dissociation of adsorbed NH3 into adsorbed NH2 and H on O-precovered Rh(111) (11.9 O atoms per nm²), 1.01 nm² cell
functional: harmonic transition-state theory on r2SCAN+rVV10//rev-vdW-DF2
remark: the same calculation in rev-vdW-DF2 missed its lab check on clean surfaces' barriers; the slab's lower magnetic state isn't used
log10 of the forward rate constant in s⁻¹ (200 °C): -7.7
log10 of the forward rate constant in s⁻¹ (300 °C): -4.0
log10 of the forward rate constant in s⁻¹ (400 °C): -1.4
log10 of the backward rate constant in s⁻¹ (300 °C, per site at unit coverages): 8.4
log10 of the reaction probability per collision from the gas (300 °C, if the layer doesn't block it): -6.4

RuF3 adsorbate on the Al/Ru-terminated RuAl(110) facet
functional: RPBE//rev-vdW-DF2
remark: the same calculation in rev-vdW-DF2 missed its lab check
adsorption energy (negative if bound): -4.05 eV
formation energy (against Ru(s), HF(g) and H2(g)): -0.28 eV

cubic Si [Fd-3m], Zn dopant at an Si lattice site, 1/2⟨110⟩{001} Lomer edge dislocation,, Burgers vector 1/2⟨110⟩, line along ⟨110⟩, glide plane (001), core structure: 5/7 ring, one defect per 15.4 Å of line
functional: HSE06 on r2SCAN geometries
remark: not checked against measurements; the crystal between the cell's cores is strongly sheared
most stable charge state (at the core, Fermi level at mid-gap): -2 e
most stable charge state (in the bulk, Fermi level at mid-gap): -1 e
transition level above the bulk valence band (-1/-2, at the core): 0.49 eV
transition level above the bulk valence band (+1/0, in the bulk): 0.04 eV
transition level above the bulk valence band (0/-1, in the bulk): 0.23 eV
transition level above the bulk valence band (-1/-2, in the bulk): 0.65 eV

wurtzite InN, La atom occupying an In lattice site (La_In), neutral, averaged over directions
functional: HSE06 (partly with r2SCAN force constants) + T-matrix and Boltzmann transport
remark: the same calculation in r2SCAN missed its lab check
threshold defect concentration (lowering the lattice thermal conductivity at 300 K by 10%): 9.9e+18 cm⁻³
threshold defect concentration (lowering the lattice thermal conductivity at 300 K by 50%): 1.5e+20 cm⁻³

the gas-phase abstraction Ga(C2H5)3 + Br → Ga(C2H4)(C2H5)2 + HBr
functional: transition-state theory with Eckart tunneling on PW6B95-D3(BJ)//ωB97X-D3(BJ)
remark: the pair may be trapped as a complex
log10 of the rate constant in cm³ molecule⁻¹ s⁻¹ (100 °C, high-pressure limit): -11.6
log10 of the rate constant in cm³ molecule⁻¹ s⁻¹ (200 °C, high-pressure limit): -11.7
log10 of the rate constant in cm³ molecule⁻¹ s⁻¹ (300 °C, high-pressure limit): -11.7
log10 of the rate constant in cm³ molecule⁻¹ s⁻¹ (400 °C, high-pressure limit): -11.6

Si0.5Ge0.5(100)-(2×1), with one H on each dimer atom, etch step (*Ge)(*Si)GeH2 + H(g) → (*Si)GeH3 + *Ge• (H• breaking the Ge-Ge back bond; once the site has reacted with 1 H2), at a site with one Ge that starts bonded to H at 1.53, H at 1.54, Si at 2.39 and Ge at 2.43 Å, whose 2.43 Å bond breaks, 1.22 nm² cell
functional: HSE06-D3(BJ)//r2SCAN+rVV10 with a CCSD(T) cluster correction
remark: not checked against measurements; one random arrangement of the alloy
reaction energy (from the separated reactants to the product): -0.95 eV

h-BN [P63/mmc], Al on B's site next to O on N's site, at the measured lattice, charge +1, atom: O with 2 B at 1.45 Å and 1 Al at 1.79 Å, part of the defect
functional: HSE06 ΔSCF on r2SCAN geometries
remark: such values missed their lab check
core-level O 1s binding-energy shift (relative to O on N's site at charge +1): -1.08 eV

Zn on Sn's site beside a vacancy of S in free-standing monolayer 1T-SnS2
functional: rev-vdW-DF2
remark: the same atoms are lower as another defect; one charge is never the lowest in HSE06 (negative U); an unsure charge correction; such values missed their lab check
transition level above valence band (+2/+1): 0.12 eV
transition level below conduction band (+2/+1): 1.37 eV
transition level relative to the vacuum level (+2/+1): -6.83 eV

a shorted capacitor of tetragonal (P42/nmc) HfO2 (100) between N-ended TiN(111) electrodes, 8 cation planes thick, clamped to the polar phase's lattice, pseudocubic indices, fourfold axis in the plane along the polar phase's long axis, rock-salt TiN strained to fit the film, abrupt single-domain model
functional: PBEsol on r2SCAN+rVV10 geometries
remark: not checked against measurements; an electrode reconstructed; an electrode reconstructed in the reference capacitor
energy relative to the same capacitor with a polar film: 113 meV per formula unit
part of the energy relative to the polar capacitor that comes from the two interfaces and the field: 0.29 J/m²

H interstitial at Si3N4/polar GaN interfaces, 2.5 Å into the GaN from interface 2, the N face, (000-1), of GaN against Si3N4, bonded to 1 N at charge +1, bonded to 2 Ga at charge -1
functional: HSE
remark: one site in one model; one charge is only metastable; the H stays a proton, with its electrons on the stack's own atoms; this method missed its lab check; includes rebonding
vertical level above valence band of GaN (charge 0 to +1): 2.01 eV
relaxation energy after the vertical transition (charge 0 to +1): 1.35 eV
mass-weighted displacement ΔQ between the charge states (+1/0): 9.4 amu^½ Å

cubic Os-Al compound OsAl [Pm-3m], vacancy-mediated Pd diffusion, on Os's site, paired with a vacancy of Os, rich limits set by the pure elements or spontaneous vacancies, ignoring other compounds
functional: optB86b-vdW on r2SCAN geometries
remark: the same calculation in r2SCAN missed its lab check; an upper bound; diffusion in real samples may be far faster
activation energy of diffusion with equilibrium vacancies (Os-rich): 4.12 eV
activation energy of diffusion with equilibrium vacancies (Al-rich): 3.38 eV

the aqueous cleavage of the Si-N bond of Si(NH2)2(OH)-NHSiH3 (a cluster model of silicon nitride) by NH2OH (by its O), 3 further explicit waters, etchant at 1 mol/L, associative path
functional: PBE0-D3(BJ)/SMD//B3LYP-D4
remark: this method missed its lab check; in ωB97M-V/SMD it lies below a neighboring minimum, so is no barrier from that side
Gibbs energy of the third transition state relative to the separated reactants (H transfer, 25 °C): 39.6 kJ/mol

wurtzite GaN [P63mc], In on Ga's site next to Mn on Ga's site, charge -1, spin 5/2, about Cs symmetry
functional: PBEsol on HSE06 geometries
net spin on all the Ga atoms: 0.17 electrons
net spin on all the In atoms: 0.01 electrons
net spin on all the Mn atoms: 4.33 electrons
net spin on all the N atoms: 0.49 electrons

the reaction Al(Me-amd)(CH3)* → Al(Me-amd)* + CH3* on Cu(111), Me-amd: N,N'-dimethylacetamidinate
functional: optB88-vdW//rev-vdW-DF2
remark: this method puts whole depositions too far uphill
reaction energy (each species adsorbed separately): 0.78 eV

monolayer MgCl2 on monolayer GaS (parallel, AbbA CaB stacking), sites lettered from the bottom, anions in capitals, strained to a common lattice
functional: HSE06 on r2SCAN+rVV10 geometries
remark: not checked against measurements
valence band maximum relative to the vacuum above (at 0.25 of the way from Γ to K): -6.684 eV
share of the valence band maximum on layer 1 from the bottom: 98 %
share of the valence band maximum on layer 2 from the bottom: 2 %
conduction band minimum relative to the vacuum above (at M): -3.485 eV
share of the conduction band minimum on layer 1 from the bottom: 100 %
share of the conduction band minimum on layer 2 from the bottom: 0.00 %

gas-phase reaction between MoBr4 and SiH2 yielding the insertion product Mo(SiH2Br)Br3
functional: PBE0-D3(BJ)//ωB97X-D3(BJ)
remark: the same calculation in ωB97M-V missed its lab check on transition metals' reaction enthalpies
reaction enthalpy at 298 K: -244.5 kJ/mol